{"formula": "ZrTiSe2Te2", "sg": "P2/m", "xc": "rVV10", "remark": "without LO-TO splitting", "maximum zone-center phonon frequency (no LO-TO splitting) [cm⁻¹]": 243}
{"formula": "cesium ruthenium oxide (Cs4RuO4)", "sg": "I4/m", "xc": "MACE-MPA-0 (machine-learned potential)", "remark": "not the ground state; without LO-TO splitting", "maximum zone-center phonon frequency (no LO-TO splitting) [cm⁻¹]": 575}